triclinic CdCu₂GeS₄ in P1
functional: r2SCAN meta-GGA
mean electron effective mass: 0.14 m_e

rhombohedral KSbSeTe in R3m
functional: LAK
mean electron effective mass: 0.18 m_e